DFT results

ZrNi8Zn3 (P3m1), Cd substituting for Zn (next to 12 Ni, 1 Zn and 3 Zr), 1 in 9 | HISS | density of states within about 0.4 eV of the Fermi level: 0.495 states/eV per atom
AlAu$_{4}$Ba$_{2}$Ge$_{3}$ (#115), neutral Ba self-interstitial (Ba$_{i}$), 30 atoms/cell | AM05 | density of states within about 0.4 eV of the Fermi level: 0.428 states/eV per atom